## AlCl3(ads) on clean Rh(111), coverage 1.01 per nm², reacted: split into AlCl2 (on Rh) and Cl (on Rh), 1 Al-Cl bond opened
vdW-DF2 results
remark: the same calculation in r2SCAN+rVV10 missed its lab check; counts from the monomer, though the vapour can be largely dimers; other products may be lower
reaction energy for chemisorption from the gas, with reaction at the surface (negative = exothermic): -1.31 eV

## Ge-substituted 3C-SiC (F-43m, 0.926% of the C sublattice, dopant concentration 4.5×10²⁰ cm⁻³), host at its undoped r2SCAN lattice constants, with an ordered array of neutral impurities
DFT (r2SCAN) results
remark: not checked against measurements
mean linear strain ε_lin if the fixed-cell constraint were released: 0.249 %
doping-induced linear strain coefficient β (ε = βN): 5.56 Å^3
theoretical strain-only band gap change ΔEg on doping: 0.005 eV

## the aqueous cleavage of the Si-O bond of Si(OH)3-OAl(OH)2(H2O) (a cluster model of a silicate of Al) by HF with H3O⁺, 3 further explicit waters, etchant at 1 mol/L, its parts already together, associative path
ωB97M-V/C-PCM//B3LYP-D4 results
remark: this method missed its lab check; the change with temperature is unreliable; the metal has fewer neighbors than in many solids, so may react far more easily than its film; the metal may hold too few waters; forms with a further bridge, which can be much lower, were left out
log10 of the per-bond transition state theory rate in s⁻¹ at 80 °C with 1 M preformed etchant complex: 2.7

## MeNH2 adsorbed on amorphous SiO2 with 4.1 OH per nm², non-dissociative adsorption, θ = 0.69 nm⁻²
RPA+rSE@PBEsol//r2SCAN+rVV10 results
remark: the same calculation in CCSD(T)-corrected RPA+rSE missed its lab check; one small patch, and a learned potential made the glass; the surface is metastable, as it has a lower form
E_ads (negative for stable adsorption): -0.95 eV